α-cristobalite SiO2(101) with 4.9 single silanols per nm², C atom (bonded to 2 H, O and C; one of 5 alike) of intact adsorbed Nb(OEt)5, coverage 0.61 per nm² by HSE06 ΔSCF on r²SCAN+rVV10 geometries (remark: its lab check passed, but had no case like this) -> C 1s XPS peak position on a binding-energy scale zeroed at the adsorbate-free surface's vacuum level and calibrated with one measured line 291.53 eV